Computed values

With DFT (LDA), we obtain for Sn3ZnO4 in P4mm (remark: doubtful: it includes the strain energy of another functional's geometry) a formation energy per atom of -1.28 eV per atom.
Calculations on BiLi5 in R32 with PET-MAD-S 1.6 (machine-learned potential) yield a formation energy per atom of -0.33 eV per atom.
With DFT-r2SCAN, we obtain for SeTeZn2 in P3m1 (remark: doubtful: it includes the strain energy of another functional's geometry) a formation energy per atom of -0.67 eV per atom.
Calculations on Sn2SiGe3 in P3m1 with DFT-r2SCAN yield a formation energy per atom of 0.09 eV per atom.
With DFT-PBEsol, we obtain for SnTe2Zn in I4/mcm a formation energy per atom of 0.08 eV per atom.
Calculations on As3GaIn3Sb in Pmm2 with DFT-PBEsol yield a formation energy per atom of -0.16 eV per atom.
With DFT-PBEsol, we obtain for Cd2O6TiZr in R3 a formation energy per atom of -2.36 eV per atom.
With DFT-PBE, we obtain for brizziite (NaO3Sb) (remark: doubtful: it includes the strain energy of another functional's geometry) a formation energy per atom of -1.61 eV per atom.
With DFT-PBE, we obtain for MoO12W3 in Amm2 a formation energy per atom of -2.10 eV per atom.
Calculations on AlAs3GaIn in P3m1 with PET-OMat-S (machine-learned potential) yield a formation energy per atom of -0.32 eV per atom.
Calculations on AgPS3 in C2/m with PET-OMat-S (machine-learned potential) yield a formation energy per atom of -0.18 eV per atom.
Calculations on GeNi3PtSi in P3m1 with SevenNet-l3i5 (machine-learned potential) yield a formation energy per atom of -0.42 eV per atom.